Computed values

A Fe-for-Mo substitution (Fe_Mo) in A15 Mo3Al (Pm-3n, No. 223) (16.7% Fe substitution) was studied in GGA-PBEsol, where its density of states within about 0.4 eV of the Fermi level equals 0.647 states/eV per atom.

Within r²SCAN, a (110) slab of HfCrFeAl (F-43m, No. 216) (thickness t = 6.5 Å) (remark: doubtful: the cell isn't fully relaxed) is found to have a work function of 4.41 eV.

Within PET-OMat-S (machine-learned potential), Cu2NiAlTe4 (I-42m) is found to have an energy of formation of -0.18 eV/atom.

Within HSE06, HfNi2Cu (I4/mmm, No. 139) (remark: doubtful: it includes the strain energy of another functional's geometry) is found to have an energy of formation of -0.34 eV/atom.

Within GGA-PBEsol, Hf2TiNi (P4/mmm, No. 123) is found to have a density of states within about 0.4 eV of the Fermi level of 1.058 states/eV per atom.

ordered LiBr0.5I0.5 (Cm, No. 8) was studied in r²SCAN+D3(BJ)-ATM, where its theoretical band gap equals 4.87 eV.

A neutral C vacancy defect (Vac_C) in Zr4CO (Pnc2, No. 30) (24-site supercell, all Δμ = 0 relative to the elemental phases) was studied in MS-PBEl (remark: doubtful: it includes the strain energy of another functional's geometry), where its defect formation energy equals 1.71 eV.

Within r²SCAN-L, Ti3Ir2Sn3 (P-62m, No. 189) is found to have a density of states within about 0.4 eV of the Fermi level of 0.735 states/eV per atom.

Within r²SCAN, neutral Nb on the Mo site (Nb_Mo) in NbMoO4 (I-4m2, No. 119) (supercell size: 30 atoms) is found to have a density of states within about 0.4 eV of the Fermi level of 0.194 states/eV per atom.

Within r²SCAN, the (001) surface of VIr2Al8 (Immm) (5.5 Å film) is found to have a mean distance to the nearest neighbour of 2.523 Å, a distance between the film's outermost nuclei of 4.011 Å and a shortest distance between two atoms of 2.473 Å.

Within r²SCAN, a (10-11) slab of Pt3Pd2Zn4 (P-3m1, No. 164) (thickness t = 10.1 Å) is found to have a work function of 4.46 eV.

Within TM, a neutral Cd vacancy defect (Vac_Cd) (site 3 of 7) in ordered Cd0.875Hg0.125Se (P3m1, No. 156) (48-site supercell, all Δμ = 0 relative to the elemental phases) (remark: doubtful: it includes the strain energy of another functional's geometry) is found to have a defect formation energy of 3.12 eV.

Within GGA-PBEsol, a neutral S vacancy in V2CS (R-3m) (28-atom cell, from the pure elements) is found to have a defect formation energy of 2.26 eV.

Within EV93, a Mg-for-Ti substitution (Mg_Ti) in baddeleyite titania (substituted fraction x = 1/8) (remark: doubtful: the moment doesn't fit the electron count, so bands are partly filled on this k-mesh) is found to have a theoretical widest gap near the Fermi level of 2.226 eV and a theoretical gap between filled and empty levels of 0.000 eV. Experiment gives undoped TiO2 (anatase, I41/amd) a band gap of 3.2 eV (bulk).

MgSnSb2 (I-42d, No. 122) was studied in vdW-DF3-opt1 (remark: doubtful: it includes the strain energy of another functional's geometry), where its energy of formation equals -0.14 eV/atom.

Within rev-vdW-DF2, ThCr2Si2-type NpFe2Ge2 (remark: doubtful: the run may have ended in a false, metastable or unconverged electronic or spin state) is found to have a density of states within about 0.2 eV of the Fermi level of 2.761 states/eV per atom and a largest spin moment on one atom of 0.000 μB.

A Sb-for-S substitution (Sb_S) (site 1 of 2) in a sheet of TiS2I2 (substituted fraction x = 1/12) was studied in vdW-DF-C09, where its net spin moment of the cell equals 1 μB and its largest spin moment on one atom equals 0.318 μB.

A S-for-O substitution (S_O) (site 4 of 4) in BaH2I2O7 (C2/c, No. 15) (substituted fraction x = 1/14) was studied in HSE06, where its theoretical widest gap near the Fermi level equals 4.189 eV and its theoretical gap between filled and empty levels equals 4.189 eV.

A Cl-for-O substitution (Cl_O) in YAsO (Cm, No. 8) (substituted fraction x = 1/10) was studied in HSE06 (remark: doubtful: it includes the strain energy of another functional's geometry), where its substitution energy equals 4.11 eV.

Within MS-PBEl, neutral H at an interstitial site (H_i) in Cu7Al (Fm-3m, No. 225) (32-site supercell, μ_Al at the Al-rich limit) (remark: doubtful: it includes the strain energy of another functional's geometry) is found to have a defect formation energy of 0.67 eV.

An O-for-N substitution (O_N) (site 3 of 4) in CaMg2Al2N4 (Cm, No. 8) (5% O substitution) was studied in GGA-PBEsol, where its theoretical widest gap near the Fermi level equals 1.938 eV and its theoretical gap between filled and empty levels equals 0.000 eV.

Within r²SCAN+rVV10, YC (yttrium monocarbide) (C2/m, No. 12) is found to have a density of states within about 0.4 eV of the Fermi level of 0.515 states/eV per atom.

Within HISS, a two-dimensional crystal of ordered HfSe0.5Te1.5 (Pm, No. 6) (2-layer) (remark: doubtful) is found to have a theoretical smallest direct gap of 0.481 eV.

Within GGA-PBEsol, Sc3Pd2Ni (P-3m1) is found to have an elastic constant C33 of 189.6 GPa, an elastic constant C44 of 42.30 GPa, a Poisson's ratio (Hill average) of 0.338, a longitudinal speed of sound in a polycrystal of 5.206 km/s, a transverse speed of sound in a polycrystal of 2.574 km/s and an elastic Debye temperature of 336.2 K.